harmonic transition-state theory on rev-vdW-DF2 predicts that the surface reaction Al(CH3CH(CH2)CH3)2I(ads) → Al(CH3CH(CH2)CH3)2(ads) + I(ads) on Al3Sc(111) with mixed Al/Sc termination (remark: this method missed its lab check on barriers; an adsorbate has partly split) has a log10(kf/s⁻¹) at 200 °C of 11.9, a log10(kf/s⁻¹) at 300 °C of 12.0 and a log10(kf/s⁻¹) at 400 °C of 12.0. PBEsol on r²SCAN+rVV10 geometries predicts that an unsupported (011) nanosheet comprising 8 cationic layers of orthorhombic Pca21-HfO2 (polar axis: c, adsorbed H2O: 1 per face, cell area: 37 Å²) (remark: not checked against measurements; includes the effect of the field from its faces' net charge) has a surface excess energy per unit area relative to the parent crystal and gaseous H2O at 0 K, averaged over both sides of 0.943 J/m^2 and an energy measured from the monoclinic (P21/c) bulk and a reservoir of free H2O at 0 K of 333.2 meV per cation. r²SCAN-D4/SMD//B3LYP-D4 gives aqueous-phase scission of the gallium–nitrogen bond in Ga(OH)2(H2O)-NHGa(OH)2(H2O) (a molecular model for GaN) by HBr (1 M pre-complexed etchant, +3 explicit H2O, new metal-ligand bond forms first) (remark: this method missed its lab check; includes the metal's uptake of water; the metal may hold too few waters; forms with a further bridge, which can be much lower, were left out) a Gibbs free energy of association of the separated reactants into the reactant complex at 25 °C of -30.1 kJ/mol, a ΔG‡(TS1) vs. separated reactants (Ga–Br formation, 25 °C) of -15.4 kJ/mol, a free energy at 25 °C of the intermediate with the bond unbroken and a new non-aqua ligand on the metal centre, relative to the isolated reactants of -47.3 kJ/mol, a Gibbs energy at 25 °C of the second transition state, where the gallium–nitrogen bond breaks, referenced to infinitely separated reactants of 9.9 kJ/mol and a Gibbs energy ΔG of the post-reactive complex relative to the reactants at infinite separation (25 °C) of -64.9 kJ/mol. HSE06 on r²SCAN geometries predicts that a Ga atom (bonded to 5 O at 1.84 to 2.21 Å) in amorphous In-Ga-Zn oxide (In:Ga:Zn = 2:1:1) (defect-free, quenched sample 3) (remark: such values missed their lab check; a learned potential made the glass) has a ⁷¹Ga C_Q of -19.3 MHz.